Task: estimate the r2SCAN meta-GGA result for trigonal Zr10Ge7 (P-31m, #162).
Answer: bulk resistivity at room temperature 64.0 micro-ohm cm

Q: What does r2SCAN+rVV10 give for Ni3P2Se8 (P-3m1) (remark: without LO-TO splitting)?
A: The maximum zone-center phonon frequency (no LO-TO splitting) is 519 cm-1.

Task: estimate the r2SCAN with spin–orbit coupling result for positive charge carriers (holes) in tetragonal BaMg2Si2 (I4/mmm, #139) (remark: The undoped crystal's own electrons and holes change the coefficient by 10 μV/K or more up to 10²¹ per cm³ at 300 K, up to 10²¹ at 600 K and up to 10²¹ at 900 K, and the second set's often at heavier doping and lower temperature too. Those values, of which some even have their sign reversed, hang on the overlap, and on giving electrons and holes the same relaxation time. r2SCAN can close a real gap. HSE06 gives these bands no gap).
Answer: peak thermoelectric power factor per relaxation time at room temperature 1.2 ×10¹⁰ W/(m K² s), peak thermoelectric power factor per relaxation time at 600 K 4.8 ×10¹⁰ W/(m K² s) and peak thermoelectric power factor per relaxation time at 900 K 7.5 ×10¹⁰ W/(m K² s)

Q: What does r2SCAN meta-GGA give for rhombohedral CaSc2HfO6 (R3, #146) (remark: without LO-TO splitting)?
A: The maximum zone-center phonon frequency (no LO-TO splitting) is 664 cm-1.

Q: What does r2SCAN meta-GGA give for YAlO2S (P4mm) (remark: without LO-TO splitting)?
A: The maximum zone-center phonon frequency (no LO-TO splitting) is 631 cm-1.

Q: What does r2SCAN meta-GGA give for orthorhombic InGa2N3 (Cmc21, #36)?
A: The mass-specific isochoric heat capacity at 298 K is 0.368 kJ/(kg K).

Task: estimate the r2SCAN and HSE06 result for monoclinic Ag2PtF8 (C2/m, #12).
Answer: ε∞ 3.42, phonon contribution to the static permittivity 3.34, RI 1.85, linear birefringence 0.352, sub-gap reflectivity R 0.089 and optical polarizability 16.1 Å³ per formula unit

Task: estimate the HSE06 hybrid DFT result for orthorhombic Na5WO4N (Cmc21, #36).
Answer: ε∞ 2.88, RI 1.70, linear birefringence 0.032, sub-gap reflectivity R 0.067 and optical polarizability 13.7 Å³ per formula unit